Computed values

R-3m Bi(0001) on P63/mmc WSe2(0001)
functional: r2SCAN+rVV10
shortest distance across: 3.52 Å
interface dipole: -0.13 eV

AlGaAs2 (112) [zincblende (110)]/trigonal Si3N4 (10-10) stack
functional: r2SCAN+rVV10 with HSE06 band edges
valence offset (film less substrate): 2.86 eV
conduction offset (film less substrate): -1.53 eV

F-43m ZnSe(100) on F-43m GaAs(100), fit 2
functional: HSE06
valence offset (film less substrate): -0.58 eV
observed: the interface of GaAs with ZnSe: valence band offset = 0.96 eV (in size, varies up to 0.15 eV with processing)

In0.8125Al0.1875As0.4375P0.5625–InP heterointerface on a (001) InP substrate
functional: HSE06 + spin-orbit coupling
electron barrier from the first layer into the second: -0.044 eV
hole barrier from the first layer into the second: 0.129 eV
theoretical first layer's gap: 1.300 eV
theoretical second layer's gap: 1.384 eV